{"compound": "SnPbCl2I2", "space_group": "No. 2", "method": "LDA", "ΔH_mix relative to PbClI (C2/m) and SnClI (C2/m) [meV/atom]": -0.117, "mh* (harmonic average over directions) [mₑ]": 1.447, "highest Gamma-point phonon wavenumber of the calculated cell [cm^-1]": 199.7}